Computed values

Task: estimate the DFT-r2SCAN result for BaAu (space group Pnma) (remark: metallic, and in good metals electrons carry most of the heat).
Answer: electronic thermal conductivity by Wiedemann Franz at 300 K 15 W/(m K), bulk over shear modulus 2.66, longitudinal sound speed 2.48 km/s, transverse sound speed 1.24 km/s, mean sound speed 1.39 km/s, Debye temperature 129 K and minimum lattice thermal conductivity 0.27 W/(m K)

Task: estimate the r2SCAN+rVV10 result for Ba3Pb2Cl10 (space group R-3m).
Answer: energy above hull 27 meV/atom, cohesive energy 4.11 eV/atom, density 4.28 g/cm³ and formation energy with spin-orbit coupling -2.332 eV/atom

Q: What does r2SCAN+rVV10 give for La4RhPTe2 (space group P2/m)?
A: The formation energy is -1.55 eV/atom.

Q: What does r2SCAN+rVV10 give for C13H16N4O4S (space group P-1)?
A: The distance to the next valence band is 0.08 eV.

Q: What does DFT-HSE06 give for Ca8Cu3In4N5 (space group Immm)?
A: The computed band gap is 0.00 eV.

Task: estimate the r2SCAN+rVV10 result for Rb3ErSc2S6 (space group C2/m) (remark: 4f levels left out).
Answer: computed band gap 2.23 eV

Task: estimate the r2SCAN+rVV10 result for TlAg2OsCl8 (space group P-1).
Answer: Neel temperature 99 K, mean field temperature 137 K, Curie Weiss temperature -102 K, magnon bandwidth 27 meV, fastest magnon speed 15 km/s and slowest magnon speed 11 km/s

Task: estimate the r2SCAN+rVV10 result for BaPdBiSb (space group Cmcm).
Answer: electrons per atom (filled shells, Bi 6p) 3.6, band centre from the Fermi level (filled shells, Bi 6p) -2.92 eV, electrons per atom (filled shells, Sb 5s) 1.7, band centre from the Fermi level (filled shells, Sb 5s) -9.46 eV, electrons per atom (filled shells, Sb 5p) 3.9 and band centre from the Fermi level (filled shells, Sb 5p) -2.79 eV

Task: estimate the DFT-HSE06 result for Na2Mg2P3O9N (space group P2_13).
Answer: computed least direct gap 7.08 eV and computed band gap with spin-orbit coupling 7.08 eV

Q: What does r2SCAN shifted to the HSE06 gap give for BiSc(PO4)2 (space group P-3m1)?
A: The onset of direct absorption at 1 per μm is 5.24 eV, the computed onset above band gap is 0.08 eV, the onset of direct absorption at 10 per μm is 5.45 eV, the direct absorption at 589 nm is 0.00 per μm and the efficiency of an ideal solar cell 0.5 μm thick by direct absorption is 0.0 %.

Task: estimate the r2SCAN+rVV10 result for Rb3Sm2AcTe6 (space group C2/m).
Answer: electron mass (along b) 0.44 m_e, electron mass (at 6° from a) 0.46 m_e and electron mass (at 6° from the normal to the ab plane) 0.71 m_e

Task: estimate the DFT-r2SCAN result for CoPt5As (space group P4/mmm).
Answer: bulk modulus 216 GPa

Q: What does DFT-r2SCAN give for HfNbCoSi2 (space group C2/m)?
A: The volume is 14.8 Å³/atom.

Task: estimate the r2SCAN+rVV10 shifted to the HSE06 gap result for matlockite-type BiOI.
Answer: refractive index at long wavelengths 2.64, electronic permittivity 6.98, refractive index at 589 nm 2.85, birefringence at long wavelengths 0.227, birefringence at 589 nm 0.292 and onset of direct absorption at 1 per μm 2.86 eV

Task: estimate the DFT-r2SCAN result for LiAcCu2As2 (space group P-3m1).
Answer: volume 18.6 Å³/atom

Task: estimate the r2SCAN+rVV10 result for C6H18Cl2N2O2 (space group P-1).
Answer: nearest neighbours (H–O) 0.98 Å, nearest neighbours (H–N) 1.03 Å, nearest neighbours (C–H) 1.09 Å, nearest neighbours (C–O) 1.42 Å and nearest neighbours (H–Cl) 2.05 Å